Cd2Sn3O8 (C2/m) was studied in HSE06 hybrid DFT, where its theoretical E$_g$^dir equals 2.91 eV.